Zr2Ni2Sn [Cmmm], biaxial ε_∥ = +1.5%, (010) plane by HISS → theoretical band gap 0.00 eV